crystal  space group  case  theory  remark  surface energy per unit area [J/m²]  lab value
monoclinic Mg3Zn3SSe5  Cm, monoclinic  (010) facet, 6.2 Å film  PET-MAD-S 1.6 (machine-learned potential)  -  0.5  -
α-LiAlO2  R-3m  (11-20) surface, 7.0 Å film  GGA-PBE  -  2.0  -
orthorhombic SnSiO4  Pmn21, orthorhombic  (100) facet, 6.0 Å film  RPBE  doubtful: it includes the strain energy of another functional's geometry  0.4  -
Ir  -  (001) facet, 11.5 Å film  r²SCAN  -  3.1  -
cubic Cr  Im-3m, cubic  (111) facet, 7.3 Å film  LDA (VWN)  doubtful: it includes the strain energy of another functional's geometry  4.0  Cr (bcc, Im-3m): mean surface energy = 2.2 J/m²
MnP-type PtSi  -  (100) facet, 5.7 Å film  GGA-PBE  -  1.4  -
tetragonal IrCo2Pt  I-4m2, tetragonal  (100) facet, 3.7 Å film  GGA-PBEsol  -  2.7  -
tetragonal RuFe2Ni3  P4/mmm, tetragonal  (110) facet, 5.3 Å film  GGA-PBEsol  -  2.7  -
tetragonal Pt2Si  I4/mmm, tetragonal  (100) facet, 9.8 Å film  GGA-PBEsol  -  1.8  -
tetragonal HgTeWO6  P-421m, tetragonal  (100) facet, 10.6 Å film  GGA-PBE  -  0.3  -
tetragonal SrAl4  I4/mmm, tetragonal  (100) facet, 4.4 Å film  GGA-PBEsol  -  1.0  -
hexagonal Ti3Ag  P63/mmc, hexagonal  (0001) facet, 9.6 Å film  EAM (force field)  -  1.2  -
tetragonal SnP  -  (100) facet, 5.7 Å film  GGA-PBEsol  -  0.8  -
monoclinic HfTiSi2  P21/m, monoclinic  (010) facet, 3.7 Å film  GGA-PBE  -  1.9  -
C54 TiSi2  Fddd, orthorhombic  (001) facet, 10.6 Å film  GGA-PBE  doubtful: it includes the strain energy of another functional's geometry  1.9  -
wurtzite AlN  P63mc  (10-10) surface, 8.1 Å film  MS2  doubtful: it includes the strain energy of another functional's geometry  2.3  -
rhombohedral SrCaSTe  R3m, rhombohedral  (11-20) facet, 6.6 Å film  SevenNet-0 (machine-learned potential)  -  0.6  -
orthorhombic Ga2BAs3  Imm2, orthorhombic  (100) facet, 7.6 Å film  revPBE+D3(BJ)  doubtful: it includes the strain energy of another functional's geometry  1.0  -
monoclinic Ga2AlP2As  Cm, monoclinic  (010) facet, 7.8 Å film  GGA-PBEsol  -  0.8  -
RbNaF2  P4/mmm  (110) surface, 5.3 Å film  DFT-LDA  -  0.2  -
trigonal Au3AgIn  P3m1, trigonal  (11-20) facet, 9.2 Å film  PET-OMat-S (machine-learned potential)  -  0.6  -
CaFeCoP2  I-4m2  (100) surface, 3.8 Å film  PBE+D2  doubtful: it includes the strain energy of another functional's geometry  2.0  -
beta-W  -  (111) facet, 6.9 Å film  r²SCAN  doubtful: it includes the strain energy of another functional's geometry  3.9  W (bcc, Im-3m): mean surface energy = 2.8 J/m²
orthorhombic MnVP2  Pmn21, orthorhombic  (100) facet, 9.2 Å film  GGA-PBEsol  doubtful  2.2  -
Hg4ZnSe5  R3m  (11-20) surface, 8.5 Å film  r²SCAN+D3(BJ)  doubtful: it includes the strain energy of another functional's geometry  0.3  -
TaVC2  P4/mmm  (110) surface, 4.3 Å film  WC  doubtful: it includes the strain energy of another functional's geometry  1.9  -
hexagonal In2Bi  P63/mmc, hexagonal  (10-10) facet, 9.5 Å film  GGA-PBE  -  0.3  -
trigonal Ru2PtNi  P3m1, trigonal  (11-20) facet, 4.0 Å film  GGA-PBEsol  -  3.0  -
orthorhombic InSb  Pmmn, orthorhombic  (010) facet, 9.1 Å film  DFT-LDA  doubtful  0.5  -
beta-Ga2O3  C2/m  (100) surface, 6.0 Å film  GGA-PBEsol  -  0.6  -
ZrP2  Pnma  (010) surface, 7.0 Å film  DFT-LDA  doubtful: it includes the strain energy of another functional's geometry  1.8  -
Fe2O3  R-3c  (0001) surface, 8.9 Å film  CHGNet 0.3.0 (machine-learned potential)  -  0.8  Fe2O3 (haematite, R-3c): mean surface energy = 1.357 J/m² (surface free energy in vacuo)